Computed values

formula & symmetry & method & remark & threshold energy for direct absorption of 1 per micrometer [eV] & calculated offset of the absorption onset above the band gap [eV] & threshold energy for direct absorption of 10 per micrometer [eV] & direct contribution to the absorption coefficient at 589 nm [per μm] & ideal solar cell efficiency η (thickness L = 0.5 μm, direct absorption) [%] \\
\hline
trigonal LiMnVF6 & P321, no. 150 & r2SCAN+U shifted to the HSE06 gap & - & 5.44 & 1.75 & 6.79 & 0.00 & 0.2 \\
monoclinic Ca2AmNbO6 & Pc, no. 7 & r2SCAN shifted to the HSE06 gap & - & 3.25 & 0.07 & 3.39 & 0.00 & 2.1 \\
triclinic Cu4Mg2V6O21 & P1, no. 1 & r2SCAN shifted to the HSE06 gap & - & 3.61 & 0.25 & 3.85 & 0.00 & 0.9 \\
triclinic K2Tl(HF2)F4 & P-1, no. 2 & r2SCAN shifted to the HSE06 gap & - & 5.33 & 0.47 & 5.67 & 0.00 & 0.0 \\
monoclinic C16H12CoN2O4 & Cc, no. 9 & r2SCAN+rVV10 shifted to the HSE06 gap & - & 3.02 & 0.06 & 3.46 & 0.00 & 4.2 \\
trigonal AlSiCN & P3m1, no. 156 & r2SCAN shifted to the HSE06 gap & - & 5.69 & 1.28 & 5.77 & 0.00 & 0.0 \\
trigonal Nd2ONBr & P3m1, no. 156 & r2SCAN shifted to the HSE06 gap & 4f levels left out & 3.65 & 0.29 & 4.17 & 0.00 & 0.8 \\
orthorhombic NaCdAsO4 & Pnma, no. 62 & r2SCAN shifted to the HSE06 gap & - & 4.67 & 0.61 & 5.43 & 0.00 & 0.0 \\